First-principles data

PbZn2Re2TeO14 [P-31c] by r²SCAN+rVV10 → total magnetic moment per atom 0.00 μ_B/atom
ScB4 [P4/mbm] by r²SCAN → volume per atom 9.4 A^3/atom
Ni3PtN [Pm-3m] by r²SCAN → total magnetic moment per atom 0.31 μ_B/atom
Na14LiCuSi16O16N16 [P1] by r²SCAN → density 3.00 g/cc, formation energy ΔEcp relative to the most competing phases 30 meV/atom, cohesive energy 5.27 eV atom⁻¹
SnSi2O6 [C2/c] by r²SCAN → density 4.12 g/cc, formation energy ΔEcp relative to the most competing phases 51 meV/atom, cohesive energy 5.85 eV atom⁻¹
Ta2S [P4/nmm] by r²SCAN+D4 → incompressibility 93 GPa
K3BiO3 [I-43m] by BEEF-vdW → density 3.78 g/cc, formation energy ΔEcp relative to the most competing phases -86 meV/atom
Cd2PCl [I-42d], (110) surface by r²SCAN → specific surface energy 0.35 J/m^2
RbLiSn2 [I41/acd] by r²SCAN+rVV10 → density 3.57 g/cc, cohesive energy 2.64 eV atom⁻¹
LiCd2InS4 [C2/m] by HSE06+D3 → calculated Eg (direct) 2.34 eV, density 4.37 g/cc
Ca2Th2Ge3 [I213] by r²SCAN → formation energy per atom -0.75 eV atom⁻¹
Hg2GeSiS4 [I-42m] by r²SCAN+rVV10 → formation energy per atom -0.32 eV atom⁻¹